Computed values

Ba2AgCu [Pmc21], La substituting for Ba (next to 4 Ag and 3 Cu), 1 in 16 | HSE (remark: doubtful: it includes the strain energy of another functional's geometry) | energy of substitution 0.25 eV
tetragonal K2BaPtO4 [I-4m2], substitutional Sb on the Pt site, 1 out of 4 | GGA-PBEsol | energy of substitution -3.15 eV
orthorhombic CuHg2AlTe4 [Pmn21], substitutional Ni on the Al site, 1 out of 4 | WC (remark: doubtful: it includes the strain energy of another functional's geometry) | energy of substitution 1.37 eV
AlN [Fm-3m], Mo substituting for Al, 1 in 27 | GAM | energy of substitution 3.61 eV